First-principles data

When FeSnPb₂O₆ (space group No. 146) is calculated with DFT (r2SCAN) (remark: doubtful: it includes the strain energy of another functional's geometry), the energy of mixing from FePbO3 and SnPbO3 in the R-3 structure is 31.06 meV/atom.